{"formula": "Au₃Ga₄SiSr₂", "sg": "P4̄m2", "xc": "r2SCAN", "ħω_p [eV]": 4.87, "Fermi velocity vF (rms) [×10⁵ m/s]": 6.95, "ρλ [×10⁻¹⁶ Ω m²]": 14.9, "ωp,min [eV]": 3.14, "largest principal plasma frequency [eV]": 5.54, "ρλ product along the best axis [×10⁻¹⁶ Ω m²]": 11.8}